Formula; System; Theory; Remark; Shortest Cu–Cu bond [Å]; Longest Cu-Cu bond distance [Å]; Substrate–adsorbate bond distance d(Cu–N) [Å]
bare Cu(111); "surface Cu atom (bonded to 9 Cu, and to N of the adsorbate; 0.2 Å above the adsorbate-free surface's top heavy atom) beside intact adsorbed (3-dimethylaminopropyl)dimethylindium, coverage 1.14 per nm²"; r2SCAN+rVV10; "partly dissociated, with a bond stretched by over 18%; at best metastable, as a reacted form is lower"; 2.54; 2.67; 2.20